{"formula": "In4AlP5", "sg": "R3m", "xc": "BLYP+D3(BJ)", "m_e* [m_0]": 0.08}
{"formula": "rhombohedral Sr₃Zn₃BiAs₂H₃", "sg": "R3, no. 146", "xc": "MGGAC", "m_e* [m_0]": 0.33}
{"formula": "monoclinic CaMnBr₄Cl₂", "sg": "C2, no. 5", "xc": "r2SCAN+rVV10", "m_e* [m_0]": 0.84}
{"formula": "rhombohedral InGa₃Te₂Se₂", "sg": "R3m, no. 160", "xc": "HSE06+D3(BJ)", "m_e* [m_0]": 0.12}
{"formula": "trigonal RbCaSbBr₆", "sg": "P312, no. 149", "xc": "LDA", "remark": "doubtful: it relaxed to a cell whose proportions differ from the given one's by over 8%", "m_e* [m_0]": 0.72}
{"formula": "rhombohedral In₂SSe₂", "sg": "R3̄m, no. 166", "xc": "rMGGAC", "m_e* [m_0]": 0.31}
{"formula": "Rb2SrCd2O4", "sg": "C2/m", "xc": "r2SCAN+D3(BJ)", "m_e* [m_0]": 0.43}
{"formula": "orthorhombic Na₂GeBr₂Cl₂", "sg": "Cmmm, no. 65", "xc": "r²SCAN", "m_e* [m_0]": 0.55}